Task: estimate the HSE06@PBE result for the (11-20) surface of InAl2As3 (P3m1) (4.1 Å film).
Answer: theoretical bandgap energy 2.5 eV

Task: estimate the PBE0@PBE result for LiPS3 (C2/m).
Answer: theoretical bandgap energy 3.6 eV

Q: What does HSE06@PBE give for the (110) face of B3 magnesium selenide (6.3 Å film)?
A: The theoretical bandgap energy is 3.5 eV.
When bulk MgSe (zinc blende, F-43m) is measured, the band gap is 4.05 eV (300 K).

Task: estimate the DFT (PBE) result for a 2D slab of HfTiS₂Se₂ (No. 6) (1 layer).
Answer: theoretical bandgap energy 0.0 eV

Q: What does DFT (PBE) give for a (100)-oriented film of LaNi₂Si₂ (about 8 Å thick (on the ordered crystal's own axes))?
A: The theoretical bandgap energy is 0.0 eV.

Q: What does WC give for TiVP4O14 (P1) (remark: doubtful: the gap is so narrow that the bands may be crossed or inverted)?
A: The theoretical bandgap energy is 0.1 eV.

Task: estimate the DFT (PBE) result for the (11-20) face of Ga₂NAs (No. 156) (7.3 Å film).
Answer: theoretical bandgap energy 0.6 eV

Task: estimate the hybrid DFT (HSE06) result for the (11-20) face of HgZnSeTe (No. 160) (4.3 Å film).
Answer: theoretical bandgap energy 2.4 eV

Task: estimate the HSE06@PBE result for the (11-20) surface of InAl3P4 (P3m1) (9.9 Å film).
Answer: theoretical bandgap energy 2.3 eV

Task: estimate the hybrid DFT (HSE06) result for the (010) face of Mg₂CdHg₂S₂Te₃ (No. 8) (4.4 Å film).
Answer: theoretical bandgap energy 2.9 eV

Task: estimate the DFT (PBEsol) result for the (100) face of ordered AlP₀.₈As₀.₂ (No. 44) (5.8 Å film).
Answer: theoretical bandgap energy 0.3 eV

Task: estimate the DFT-LDA result for ordered Hf₀.₅Ti₀.₅N (No. 10).
Answer: theoretical bandgap energy 0.0 eV

Task: estimate the PBE+D3(BJ) result for the (11-20) face of CaCd₂As₂ (No. 164) (8.9 Å film).
Answer: theoretical bandgap energy 0.4 eV

Task: estimate the DFT-LDA result for BaTaO₃ (No. 221).
Answer: theoretical bandgap energy 0.0 eV

Q: What does DFT-LDA give for the (111) face of alpha-calcium fluoride (18.8 Å film)?
A: The theoretical bandgap energy is 6.7 eV.
In the lab, bulk CaF2 (fluorite, Fm-3m) shows a band gap of 12.0 eV.

Task: estimate the LDA (VWN) result for a (010)-oriented film of WGeSi (about 8 Å thick ({001} on the underlying tetragonal axes)).
Answer: theoretical bandgap energy 0.0 eV